Crystal & Symmetry & Case & Method & Remark & Result \\
\hline
Fe6Co4MnNi intermetallic & C2/m & - & DFT-PBEsol & - & mean distance between the manganese site and the 12 closest atoms 2.555 Å \\
Cl5 Cs2 I1 Sn1 & I4mm & - & DFT-HSE06 & - & m_e* 0.55 mₑ \\
C54 TiSi2 & Fddd & +2% biaxial strain in the (010) plane & DFT-PBEsol & - & electron-phonon interaction constant lambda 0.288; electron MFP at 300 K 11.01 nm \\
lead cadmium sulfide Pb4CdS5 & I4/m & - & BLYP & - & direction-averaged hole mass m_h (harmonic mean) 0.419 mₑ \\
K3CdH5 & I4/mcm & - & DFT-PBEsol & - & m_e* 0.57 mₑ \\
Ga7PBi6 & I-4m2 & - & DFT (LDA) & - & calculated band-gap energy 0.0 eV \\
Hf2PtPd intermetallic & P4/mmm & - & DFT-r2SCAN & - & calculated band-gap energy 0.0 eV \\
Y2PtGa3 intermetallic & Cm & - & OFR2 & doubtful: it includes the strain energy of another functional's geometry & E_f -0.9 eV/atom \\
C2 Hf4 P1 Zn1 & P-6m2 & - & MACE-MPA-0 (machine-learned potential) & - & volume per atom 16 Å3/atom \\
ZnSiO3 & Amm2 & on the lattice of ZnGeO3 & evGW0@r2SCAN & - & calculated E_g (direct) 5.830 eV \\
iridium zinc germanide Ir2ZnGe & P4/mmm & - & DFT-PBEsol & - & c33 277.8 GPa; c44 64.78 GPa; intraband plasma frequency ω_p (isotropic average) 4.951 eV; unscreened plasma energy in the basal plane 5.204 eV; c-axis Drude plasma frequency 4.404 eV; ρ_0λ averaged over transport directions 17.24 10⁻¹⁶ Ω m² \\
magnesium thallium selenide MgTl2Se4 & R-3m & - & DFT (LDA) & - & c44 10.79 GPa; Poisson's ratio (Voigt–Reuss–Hill average) 0.358 \\
Al2 O8 Pb1 Si2 & P-3 & - & DFT-r2SCAN & - & calculated E_g (direct) 4.843 eV \\
Br4 I2 Na2 Pt1 & P-1 & - & r2SCAN+D3(BJ) & - & maximum zone-centre phonon frequency ω_max of the modelled cell 223.5 cm⁻¹; enthalpy of mixing ΔH_mix from the R-3 end members Na2PtI6 and Na2PtBr6 6.304 meV atom⁻¹ \\
mercury molybdenum nitride Hg3MoN4 & Pmn21 & - & DFT-r2SCAN & - & E_f 0.5 eV/atom \\
Mg2RuIn3 & R-3m & - & SevenNet-0 (machine-learned potential) & doubtful: it relaxed to a cell whose proportions differ from the given one's by over 8% & E_f -0.1 eV/atom \\